r2SCAN+rVV10 run on TlNbOI4 (space group C2) finished: E_exf per unit area = 16.9 meV/Å^2, energy per atom required to isolate a layer from the bulk = 79 meV per atom, monolayer ionization energy = 6.15 eV
r2SCAN+rVV10 run on C₆H₄CuN₅ (space group P1̄) finished: E_exf per unit area = 14.5 meV/Å^2, energy per atom required to isolate a layer from the bulk = 23 meV per atom, monolayer ionization energy = 4.10 eV, depth of the monolayer conduction band minimum below the vacuum level = 2.19 eV, layer thickness d (between outermost atomic centres) = 6.31 Å
r2SCAN+rVV10 run on SnSe (space group Cmcm) finished: E_exf per unit area = 12.0 meV/Å^2, energy per atom required to isolate a layer from the bulk = 70 meV per atom, exfoliation energy relative to a lower-energy bulk stacking = 26.8 meV/Å^2
r2SCAN+rVV10 run on ScPSe₂S₂ (space group P1̄) finished: E_exf per unit area = 16.2 meV/Å^2, energy per atom required to isolate a layer from the bulk = 56 meV per atom, monolayer ionization energy = 6.43 eV, depth of the monolayer conduction band minimum below the vacuum level = 4.53 eV, layer thickness d (between outermost atomic centres) = 4.94 Å
r2SCAN+rVV10 run on ScPSe₄ (space group C2/m) finished: E_exf per unit area = 15.8 meV/Å^2, energy per atom required to isolate a layer from the bulk = 61 meV per atom, monolayer ionization energy = 6.13 eV, depth of the monolayer conduction band minimum below the vacuum level = 4.94 eV, layer thickness d (between outermost atomic centres) = 4.31 Å
r2SCAN+rVV10 run on PtSiBi (space group R3̄m) finished: E_exf per unit area = 42.6 meV/Å^2, energy per atom required to isolate a layer from the bulk = 99 meV per atom, monolayer DOS at EF = 0.30 per eV per atom, work function W of the 2D sheet = 4.03 eV, layer thickness d (between outermost atomic centres) = 6.50 Å
r2SCAN+rVV10 run on Mg(AsF6)2 (space group P-1) finished: E_exf per unit area = 14.8 meV/Å^2, energy per atom required to isolate a layer from the bulk = 22 meV per atom, monolayer ionization energy = 11.25 eV, depth of the monolayer conduction band minimum below the vacuum level = 4.93 eV
r2SCAN+rVV10 run on Pt₂SeS₃ (space group C2/m) finished: E_exf per unit area = 18.9 meV/Å^2, energy per atom required to isolate a layer from the bulk = 69 meV per atom, exfoliation energy relative to a lower-energy bulk stacking = 21.5 meV/Å^2
r2SCAN+rVV10 run on CaEuBr₄ (space group P2/m) finished: E_exf per unit area = 9.9 meV/Å^2, energy per atom required to isolate a layer from the bulk = 54 meV per atom, exfoliation energy relative to a lower-energy bulk stacking = 10.5 meV/Å^2, monolayer ionization energy = 4.11 eV
r2SCAN+rVV10 run on Ag₂PtF₆ (space group R3̄) finished: E_exf per unit area = 26.8 meV/Å^2, energy per atom required to isolate a layer from the bulk = 94 meV per atom, monolayer ionization energy = 7.47 eV, depth of the monolayer conduction band minimum below the vacuum level = 4.76 eV
r2SCAN+rVV10 run on InTeBr (space group P2₁/c) finished: E_exf per unit area = 13.4 meV/Å^2, energy per atom required to isolate a layer from the bulk = 71 meV per atom, monolayer ionization energy = 6.67 eV, depth of the monolayer conduction band minimum below the vacuum level = 4.10 eV
r2SCAN+rVV10 run on CaC12 (space group P6/mmm) finished: E_exf per unit area = 29.2 meV/Å^2, energy per atom required to isolate a layer from the bulk = 36 meV per atom, monolayer DOS at EF = 0.18 per eV per atom, work function W of the 2D sheet = 3.54 eV, layer thickness d (between outermost atomic centres) = 4.54 Å